Simulation summary

CN₂NbTi₂(010) surface (Imm2), 4.3 Å thin film by DFT-PBEsol -> E_vac − E_F 3.02 eV
TaWSi₄ (tantalum tungsten silicide) (Cmmm), (010) facet, 11.9 Å thin film by DFT-PBEsol -> E_vac − E_F 4.35 eV
BCGeV (R3m), sheet, 3-layer slab by DFT (LDA) (remark: doubtful) -> E_vac − E_F 6.51 eV
Heusler FeRu₂Sn(110) surface, 4.3 Å thin film by DFT (r2SCAN) (remark: doubtful) -> E_vac − E_F 4.57 eV
WSiGe (P3212), (0001) surface, 4.5 Å film by DFT-PBEsol -> E_vac − E_F 4.61 eV
fluorite-type Al₂Cu(110) surface, 6.1 Å thin film by DFT-PBEsol -> E_vac − E_F 4.52 eV
HfZrSn2Se8, sheet by DFT-PBE -> E_vac − E_F 5.83 eV
fcc indium(001) surface, 16.8 Å thin film by DFT-PBEsol -> E_vac − E_F 3.91 eV [expt.: In (tetragonal, In type, I4/mmm): work function 4.08 eV]
rock-salt indium monotelluride(110) surface, 4.4 Å thin film by DFT-PBEsol -> E_vac − E_F 4.62 eV
rock-salt CdS (Fm-3m), (110) surface, 13.4 Å film by DFT-PBE -> E_vac − E_F 5.02 eV [expt.: CdS (P63mc): work function 4.7 eV]
rock-salt niobium carbide(001) surface, 6.7 Å thin film by DFT-PBE -> E_vac − E_F 3.50 eV [expt.: NbC (Fm-3m): work function 3.8 eV]
SeSnTe (P3m1), sheet, 1L by PBE+D3(BJ) (remark: doubtful) -> E_vac − E_F 4.90 eV